the reaction Mo(NH2)(OH)* → MoO(NH2)* + H* on Mo/N-terminated β-Mo2N(001) | optB88-vdW//rev-vdW-DF2 (remark: the same calculation in rev-vdW-DF2 missed its lab check; the program warned about an electronic state) | activation barrier from the adsorbed reactant: 0.88 eV